* MoSi2 (space group I4/mmm), Ti on Mo's site: RPBE + defect scattering theory (remark: not checked against measurements; only the initial slope, as a whole at.% may add far less; may not be converged with the cell's size) Δρ<sub>0</sub>,avg/c in the dilute limit 78.4 μΩ cm per at.%
* Mo (bcc) sigma-5 (210)[001] symmetric tilt boundary containing N, solute coverage of one atom per 0.89 nm²: RPBE (remark: only its sign in r2SCAN was checked against measurements) ΔW<sub>sep</sub> per solute atom (Rice-Wang), solute at the most stable site of either fracture surface, negative for embrittlement -1.02 eV